Calculated properties

trigonal SnMg2As2 (space group No. 164) was studied in r2SCAN+rVV10, where its formation energy from the elements equals -0.45 eV atom⁻¹.
orthorhombic Al2GaPr2Ge (space group No. 25) was studied in r2SCAN meta-GGA, where its formation energy from the elements equals -0.70 eV atom⁻¹.
triclinic ordered Ga1.5Al1.5O4 (space group No. 2) was studied in r2SCAN meta-GGA, where its formation energy from the elements equals -2.61 eV atom⁻¹.
Within r2SCAN meta-GGA, MnOs2Al3Ge2 (space group P4/mmm) is found to have a formation energy from the elements of -0.31 eV atom⁻¹.
orthorhombic KRb2Te3 (space group No. 55) was studied in r2SCAN+rVV10, where its formation energy from the elements equals -0.99 eV atom⁻¹.
Ba2InNpS6 (space group P21/c) was studied in r2SCAN meta-GGA, where its formation energy from the elements equals -1.74 eV atom⁻¹.
Within r2SCAN meta-GGA, orthorhombic FeBaN3 (space group No. 63) is found to have a formation energy from the elements of -0.54 eV atom⁻¹.
orthorhombic NiBaO3 (space group No. 62) was studied in r2SCAN+U, where its formation energy from the elements equals -1.88 eV atom⁻¹.